First-principles data

Compound; Space group; Case; Theory; Result
Ru4GaAl4Ge; Pmma; (100) surface; learned potential, on a structure that it relaxed and DFT didn't; "machine-learning force field (MLFF) adsorption energy ΔE_ads of H at a geometry relaxed only with the MLFF -0.64 eV; CO adsorption energy from a machine learning potential (structure relaxed with that potential, not DFT) -2.13 eV; H adsorption energy minus CO adsorption energy from a machine-learned potential (geometry optimised with that potential, not DFT) 1.49 eV"
rhombohedral Na2Mg3W5N10; R3m; (0001) face; learned potential, on a structure that it relaxed and DFT didn't; "machine-learning force field (MLFF) adsorption energy ΔE_ads of H at a geometry relaxed only with the MLFF -1.58 eV; machine-learning force field (MLFF) adsorption energy ΔE_ads of Cl at a geometry relaxed only with the MLFF -1.63 eV; MLIP-predicted adsorption energy difference (H minus Cl) at the MLIP-optimized geometry without DFT reoptimization 0.05 eV"
orthorhombic Ti2AlSi3; Amm2; (001) face, slab: large; learned potential, on a structure that it relaxed and DFT didn't; machine-learning force field (MLFF) adsorption energy ΔE_ads of H at a geometry relaxed only with the MLFF 0.24 eV
hexagonal MnRhP; P-62m; (20-21) face; learned potential, on a structure that it relaxed and DFT didn't; "machine-learning force field (MLFF) adsorption energy ΔE_ads of H at a geometry relaxed only with the MLFF -0.44 eV; machine-learning force field (MLFF) adsorption energy ΔE_ads of S at a geometry relaxed only with the MLFF -1.55 eV; MLIP-predicted adsorption energy difference (H minus S) at the MLIP-optimized geometry without DFT reoptimization 1.11 eV"
tetragonal NiIn3; P4_2/mnm; (101) face; learned potential, on a structure that it relaxed and DFT didn't; "machine-learning force field (MLFF) adsorption energy ΔE_ads of H at a geometry relaxed only with the MLFF -0.03 eV; CO adsorption energy from a machine learning potential (structure relaxed with that potential, not DFT) -0.95 eV; H adsorption energy minus CO adsorption energy from a machine-learned potential (geometry optimised with that potential, not DFT) 0.92 eV"
tetragonal ScAu2Ga; P4/mmm; (110) face, slab: large; learned potential, on a structure that it relaxed and DFT didn't; "machine-learning force field (MLFF) adsorption energy ΔE_ads of H at a geometry relaxed only with the MLFF 0.15 eV; machine-learning force field (MLFF) adsorption energy ΔE_ads of S at a geometry relaxed only with the MLFF -1.67 eV; MLIP-predicted adsorption energy difference (H minus S) at the MLIP-optimized geometry without DFT reoptimization 1.82 eV"
tetragonal MgNiSi; P4/nmm; (001) face; learned potential, on a structure that it relaxed and DFT didn't; "machine-learning force field (MLFF) adsorption energy ΔE_ads of H at a geometry relaxed only with the MLFF -0.31 eV; CO adsorption energy from a machine learning potential (structure relaxed with that potential, not DFT) -0.48 eV; H adsorption energy minus CO adsorption energy from a machine-learned potential (geometry optimised with that potential, not DFT) 0.18 eV"
hexagonal Ir3PtSn4; P6_3/mmc; (10-10) face, slab: large; learned potential, on a structure that it relaxed and DFT didn't; "machine-learning force field (MLFF) adsorption energy ΔE_ads of H at a geometry relaxed only with the MLFF -0.77 eV; machine-learning force field (MLFF) adsorption energy ΔE_ads of S at a geometry relaxed only with the MLFF -1.05 eV; MLIP-predicted adsorption energy difference (H minus S) at the MLIP-optimized geometry without DFT reoptimization 0.27 eV"
rhombohedral ZrWC2; R-3m; (10-14) face; learned potential, on a structure that it relaxed and DFT didn't; "machine-learning force field (MLFF) adsorption energy ΔE_ads of H at a geometry relaxed only with the MLFF -0.01 eV; machine-learning force field (MLFF) adsorption energy ΔE_ads of N at a geometry relaxed only with the MLFF -0.02 eV; MLIP-predicted adsorption energy difference (H minus N) at the MLIP-optimized geometry without DFT reoptimization 0.01 eV"
orthorhombic PdAs2 (palladium diarsenide); Pnnm; (101) face; learned potential, on a structure that it relaxed and DFT didn't; "machine-learning force field (MLFF) adsorption energy ΔE_ads of H at a geometry relaxed only with the MLFF -0.12 eV; machine-learning force field (MLFF) adsorption energy ΔE_ads of O at a geometry relaxed only with the MLFF 1.70 eV; OH adsorption energy from a machine learning potential (structure relaxed with that potential, not DFT) 0.19 eV"
IrPd8Au3Sn12; P2/m; (031) surface; learned potential, on a structure that it relaxed and DFT didn't; "machine-learning force field (MLFF) adsorption energy ΔE_ads of H at a geometry relaxed only with the MLFF -0.19 eV; machine-learning force field (MLFF) adsorption energy ΔE_ads of S at a geometry relaxed only with the MLFF -0.57 eV; MLIP-predicted adsorption energy difference (H minus S) at the MLIP-optimized geometry without DFT reoptimization 0.39 eV"
trigonal Pb9Nb8S16F18; P-3; (0001) face, slab: large; learned potential, on a structure that it relaxed and DFT didn't; "machine-learning force field (MLFF) adsorption energy ΔE_ads of H at a geometry relaxed only with the MLFF -0.33 eV; OOH adsorption energy from a machine learning potential (structure relaxed with that potential, not DFT) 4.34 eV; H adsorption energy minus OOH adsorption energy from a machine-learned potential (geometry optimised with that potential, not DFT) -4.67 eV"
monoclinic Nb6O13; C2/m; (001) face, slab: large; learned potential, on a structure that it relaxed and DFT didn't; machine-learning force field (MLFF) adsorption energy ΔE_ads of H at a geometry relaxed only with the MLFF 0.98 eV
rhombohedral ScHf2TiC4; R-3m; (01-18) face, slab: large; learned potential, on a structure that it relaxed and DFT didn't; machine-learning force field (MLFF) adsorption energy ΔE_ads of H at a geometry relaxed only with the MLFF -1.37 eV
Zr3Pt2N2; R-3m; (0001) surface; learned potential, on a structure that it relaxed and DFT didn't; machine-learning force field (MLFF) adsorption energy ΔE_ads of H at a geometry relaxed only with the MLFF -0.27 eV
orthorhombic CoSb3 (cobalt triantimonide); Pnnm; (010) face, slab: large; learned potential, on a structure that it relaxed and DFT didn't; "machine-learning force field (MLFF) adsorption energy ΔE_ads of H at a geometry relaxed only with the MLFF -0.01 eV; machine-learning force field (MLFF) adsorption energy ΔE_ads of S at a geometry relaxed only with the MLFF -0.64 eV; MLIP-predicted adsorption energy difference (H minus S) at the MLIP-optimized geometry without DFT reoptimization 0.63 eV"
monoclinic Sc3Ga5O12; P2_1/m; (100) face; learned potential, on a structure that it relaxed and DFT didn't; machine-learning force field (MLFF) adsorption energy ΔE_ads of H at a geometry relaxed only with the MLFF 2.30 eV
trigonal TaGeSi; P3_212; (11-21) face, slab: large; learned potential, on a structure that it relaxed and DFT didn't; "machine-learning force field (MLFF) adsorption energy ΔE_ads of H at a geometry relaxed only with the MLFF -0.18 eV; machine-learning force field (MLFF) adsorption energy ΔE_ads of N at a geometry relaxed only with the MLFF -1.12 eV; MLIP-predicted adsorption energy difference (H minus N) at the MLIP-optimized geometry without DFT reoptimization 0.94 eV"
NbSi; Cmcm; (010) surface, slab: large; learned potential, on a structure that it relaxed and DFT didn't; machine-learning force field (MLFF) adsorption energy ΔE_ads of H at a geometry relaxed only with the MLFF 0.02 eV